{"formula": "NiPt2Mg", "sg": "P4/mmm", "case": "collinear AFM, moments changing sign from one (001) plane to the next", "xc": "DFT (r2SCAN)", "remark": "doubtful", "ΔE relative to the ferromagnetic (FM) start [meV per Ni atom]": 31.78}
{"formula": "AlFe3Ge2", "sg": "P6/mmm", "xc": "PET-OMat-S (machine-learned potential)", "incompressibility [GPa]": 137}
{"formula": "HfSnS3Te", "sg": "P3m1", "xc": "r2SCAN-L", "remark": "doubtful: it includes the strain energy of another functional's geometry", "formation energy from the elements [eV/atom]": -0.98}
{"formula": "ZnPd2Ca2", "sg": "Immm", "case": "shear strain of +5.4% between the [010] and [100] directions", "xc": "r2SCAN+D3(BJ)", "calculated bandgap energy [eV]": 0.00}
{"formula": "NbRbCsCl4Br2", "sg": "I-4m2", "case": "+3% [001] uniaxial strain", "xc": "DFT (LDA)", "DOS within ~0.2 eV of EF [states/eV per atom]": 1.177}
{"formula": "AuAgS", "sg": "C2/c", "xc": "r2SCAN50", "remark": "doubtful: it includes the strain energy of another functional's geometry", "total-energy difference E − E(ordered P21/m) [meV atom⁻¹]": 11.74}
{"formula": "Ta2LaSi2C", "sg": "P4/mmm", "xc": "DFT (r2SCAN)", "density [g/cm3]": 8.954, "average nearest-neighbor distance [Å]": 2.359, "a [Å]": 4.299, "c lattice constant [Å]": 5.711, "average of the 2 shortest interatomic distances from the Ta site [Å]": 2.149}
{"formula": "T′-phase CuLa2O4", "xc": "DFT (r2SCAN)", "formation energy from the elements [eV/atom]": -2.87}
{"formula": "Ga4InP2As3", "sg": "Imm2", "case": "under biaxial strain of -3% in the (001) plane", "xc": "hybrid DFT (HSE06)", "longest Ga–neighbour distance in the first coordination sphere [Å]": 2.429, "ε⊥ (normal to the (001) plane) [%]": 2.478}
{"formula": "LiS", "sg": "P6_3/mmc", "xc": "BEEF-vdW", "mean atomic volume [A^3/atom]": 16.5}
{"formula": "InHfSc", "sg": "P4/nmm", "xc": "SG4", "DOS within ~0.2 eV of EF [states/eV per atom]": 0.848}
{"formula": "SrGaSiH", "sg": "P3m1", "case": "-2.4% biaxial strain in the (10-10) plane", "xc": "MS2", "calculated lowest direct band-gap energy E_dir [eV]": 1.384}
{"formula": "Ga2Co2Yb", "sg": "I4/mmm", "xc": "MN12-SX", "remark": "4f levels left out", "calculated bandgap energy [eV]": 0.00}
{"formula": "infinite-layer NiYO2", "xc": "r2SCAN+SOC", "calculated bandgap energy [eV]": 0.00}
{"formula": "Au3Pd3Mn2", "sg": "Pmmm", "xc": "MACE-MPA-0 (machine-learned potential)", "mean atomic volume [A^3/atom]": 16.2}
{"formula": "InAlSe3", "sg": "R3m", "xc": "rev-vdW-DF2", "remark": "without LO-TO splitting", "maximum zone-center phonon frequency (no LO-TO splitting) [cm^-1]": 325}
{"formula": "USbBi", "sg": "P4/nmm", "case": "under biaxial strain of +2.4% in the (001) plane", "xc": "DFT (r2SCAN)", "net magnetization [μ_B/atom]": 0.00}
{"formula": "Ga6As3P2Sb", "sg": "Cm", "case": "+1% [001] uniaxial strain", "xc": "DFT (r2SCAN)", "longest As–neighbour distance in the first coordination sphere [Å]": 2.601, "mean ε_trans [%]": -0.217}
{"formula": "Ca2TeF2", "sg": "P-3m1", "case": "under biaxial strain of -0.5% in the (11-20) plane", "xc": "DFT-PBEsol", "remark": "doubtful", "reciprocal of the direction-averaged inverse hole effective mass [m_e]": 0.593}
{"formula": "IrCo5", "sg": "P-62m", "case": "+1.2% shear strain between [1-100] and [0001]", "xc": "DFT (LDA)", "net magnetization [μ_B/atom]": 1.09}
{"formula": "Ni4Fe5Si3", "sg": "C2/m", "xc": "N12", "DOS within ~0.4 eV of EF [states/eV per atom]": 0.869, "spin polarization near EF [%]": -26.30, "largest on-site spin moment [μ_B]": 2.371}
{"formula": "Bi2AuCuBa4", "sg": "P4/mmm", "xc": "rSCAN", "calculated bandgap energy [eV]": 0.39}
{"formula": "Cd3Zn5Se4Te4", "sg": "R3m", "xc": "DFT (r2SCAN)", "a [Å]": 4.275, "c lattice constant [Å]": 84.69, "density [g/cm3]": 5.539, "average nearest-neighbor distance [Å]": 2.575}
{"formula": "CrRb2Cl2Br2", "sg": "I4/mmm", "case": "NSP calculation", "xc": "DFT (r2SCAN)", "DOS within ~0.4 eV of EF [states/eV per atom]": 0.861}